First-principles data

At the r²SCAN level, CsRb3Se12 [P1] shows a hole mass (harmonic mean over directions) of 1.746 m_e and an energy of mixing from CsSe3 and RbSe3 in the P-1 structure of 2.178 meV/atom.